Calculated properties

According to rev-vdW-DF2, dissociation of adsorbed Al(CH₃)F₂ into Al(CH₃)F* and F* on Al-terminated NiAl(100) (remark: this method missed its lab check) has a reaction barrier measured from the adsorbed reactant of 0.42 eV and an apparent activation barrier, referenced to the gas-phase reactant of -2.09 eV. According to DFT (r2SCAN), a Ga atom (bonded to 5 O; to 4 O without the defect; 3.49 Å from the defect) at interstitial H (charge +1; as a hydroxyl; nearest metals Ga at 2.3 Å, Ga at 2.5 Å, In at 2.8 Å, Ga at 2.8 Å and In at 3.3 Å) in indium gallium oxide (amorphous, 1 In per 5 Ga) (remark: not checked against measurements; a learned potential made the glass; includes a lasting rearrangement of the glass; without the cell's charged background, about 0.2 eV higher per unit of positive charge; with the core hole its sign may differ) has an initial-state chemical shift of the Ga 1s binding energy from its mean in the defect-free film of -0.01 eV and an initial-state Ga 1s core-level binding energy shift relative to the same atom in the defect-free structure of -0.27 eV. According to PBEsol on HSE06 geometries, Ca on Al's site next to Zn on Al's site in wurtzite AlN [P63mc] (charge +1, spin 3/2, about Cs symmetry, nucleus: Al with 4 N at 1.86 to 1.89 Å, 3.97 Å from the atom with the most spin, mean of 2 alike) (remark: a state with opposed spins is lower; the ground state is unsure) has a quadrupole coupling constant CQ(²⁷Al) of -3.04 MHz and an integrated spin magnetization in the atom's Voronoi volume of 0.002 electrons. According to r²SCAN ΔSCF on HSE06 geometries, a Ga atom (bonded to 4 O at 1.79 to 1.92 Å; 2.3 Å from the defect's centre; 2.0 Å into the amorphous InGa3Zn2O8 from the interface) at an O vacancy with added 2 F (charge 0; 2.4 Å into the amorphous InGa3Zn2O8 from the interface) in a stack of amorphous HfO₂ film on amorphous InGa₃Zn₂O₈ (remark: atoms' shifts narrowly missed their lab check; one small model of the interface) has a Ga 2p CLS vs. the same atom with the defect absent of 0.36 eV. According to ωB97M-V/SMD//B3LYP-D4 with 12 explicit outer waters and a learned potential's vibrations, the aqueous conversion of [Cu(C2H3O2)3(H2O)2]⁻ (square pyramidal, doublet, ligand bound by 3 carboxyl O) to [Cu(C2H3O2)3(H2O)3]⁻ (octahedral, doublet, ligand bound by 3 carboxyl O) (balanced by liquid water; ligand, in any protonation state: acetate) (remark: not checked against measurements; unsure by about 10 kJ/mol) has a standard Gibbs energy change at 25 °C of 10.0 kJ/mol. At the LAK on r²SCAN geometries level, an O atom (bonded to 1 Ga and 2 Zn; 3.09 Å from the defect) at an O vacancy holding one H (charge -1; as H on metal; the missing O was bonded to 2 Ga and 1 Zn; nearest metals Ga at 1.4 Å, Ga at 1.8 Å, Zn at 2.8 Å, Ga at 3.2 Å and Ga at 3.3 Å) in gallium zinc oxide (amorphous, 5 Ga per 1 Zn) (remark: such values missed their lab check; a learned potential made the glass; metals trap two of the electrons) shows a ¹⁷O quadrupole coupling C_Q (eQV_zz/h) of 4.90 MHz. According to rev-vdW-DF2, SiH3N(CH3)2 adsorbed on Si-terminated IrSi(011) (axes b < a < c) precovered with 2.5 CH2CHCH2 per nm² (periodic surface cell of 1.57 square nanometres) (remark: the layer rearranges into a higher form than its reference, and a lower one may exist; it may split as it lands) has a total net Bader charge summed over the adsorbate atoms of -0.03 e, an adsorption-induced work function shift Δφ of -0.60 eV and an ω_max of the adsorbate (harmonic) of 3074 cm^-1. At the r²SCAN on r²SCAN+rVV10 geometries level, the adsorbed product of the step O-H* + O-Ta(NMe2)4* → (O)2Ta(NMe2)3* + HNMe2 (earlier: Ta(NMe2)5 binds at O-H and loses NMe2 as HNMe2) on amorphous InGaZnO₄ with a surface OH density of 6.9 nm⁻² (adsorbed at an areal density of 0.86/nm²) (remark: one small patch, and a learned potential made the glass; the surface is metastable, as it has a lower form; the product may have lower forms) shows a change in the vacuum energy level from the adsorbate-free to the adsorbate-covered surface of -0.99 eV.